Q: What does GGA-PBEsol give for bismuth antimonate (BiSbO$_{4}$) (space group #65) ((001)-plane biaxial strain: -1.6%)?
A: The calculated bandgap is 0.75 eV.

Q: What does GGA-PBEsol give for GeMgO$_{2}$ (space group #11) (using the SnMgO$_{2}$ cell parameters)?
A: The m$_{h}$* (harmonic average over directions) is 1.069 m0.

Task: estimate the GGA-PBEsol result for InGa$_{4}$N$_{2}$Sb$_{3}$ (space group #160).
Answer: enthalpy of formation 0.14 eV/atom

Q: What does GGA-PBEsol give for Sc$_{2}$AlIn$_{3}$N$_{6}$ (space group #12) (applied [100]–[010] shear of +2.25%)?
A: The calculated bandgap is 1.84 eV.

Task: estimate the HSE03 result for Sc$_{3}$GaAlN$_{5}$ (space group #160).
Answer: calculated bandgap 1.64 eV

Task: estimate the DFT-LDA result for Ta$_{2}$Nb$_{2}$AsBi$_{3}$ (space group #5) ((001)-plane biaxial strain: -2%).
Answer: cell length a 5.113 Å, b-axis length 11.96 Å, cell parameter along the c axis 5.252 Å, density ρ 12.92 g/cm³, mean nearest-neighbour distance 2.671 Å and min. Bi–1NN distance 2.705 Å

Task: estimate the MACE-MPA-0 (machine-learned potential) result for ScGe2TaO6 (space group Fm-3m) (remark: without LO-TO splitting).
Answer: top zone-centre optical mode 864 1/cm

Task: estimate the r²SCAN result for Mg$_{6}$SeTe$_{5}$ (space group #65).
Answer: softest optical mode frequency at q = 0 (negative if unstable) -60.57 1/cm